monoclinic ordered HgBr₁.₅I₀.₅ (Cm, #8)
functional: BEEF-vdW
lowest Γ-point phonon frequency excluding acoustic modes (imaginary reported as negative): 12.19 cm⁻¹

triclinic IBrCl₂ (P1̄, #2), pressure: 8 GPa
functional: LDA
volume per atom: 22.7 Å³/atom

tetragonal SnSi₆C (P4̄2m, #111), ε_biax = +2.4% in the (001) plane
functional: r2SCAN
a-axis length: 5.469 Å
cell length c: 5.123 Å
crystallographic density Dx: 3.242 g/cm³
average nearest-neighbor distance: 2.185 Å
minimum first-shell distance around Sn: 2.523 Å
longest Sn–X distance (X = first-shell neighbor): 2.523 Å

V4Nb (R-3m)
functional: PBEsol
c33: 214.4 GPa
c44: 50.27 GPa
polarization-averaged intraband plasma energy: 6.333 eV
free-carrier plasma energy in the ab plane: 6.247 eV
orientation-averaged ρλ product: 4.701 10⁻¹⁶ Ω m²
ab-plane ρ × λ: 4.718 10⁻¹⁶ Ω m²

monoclinic GaCuLi₂F₆ (C2/m, #12)
functional: r²SCAN+D4
ε(0): 13.7

tetragonal Ir₂SrSi₂ (I4/mmm, #139)
functional: PBEsol
enthalpy of formation: -0.90 eV per atom

orthorhombic Ga₃Au₆Nb₂Ta (Cmmm, #65)
functional: r2SCAN
remark: without LO-TO splitting
highest phonon wavenumber at q = 0 (without LO–TO splitting): 195 cm⁻¹

Cd3Mg2S5 (I-4m2)
functional: PBEsol
lowest Γ-point phonon frequency excluding acoustic modes (imaginary reported as negative): 43.42 cm⁻¹
average lattice thermal conductivity at 300 K: 8.427 W/mK
κph(300 K) perpendicular to the c axis: 9.594 W/mK
average lattice thermal conductivity of the isotopically pure crystal at 300 K: 8.651 W/mK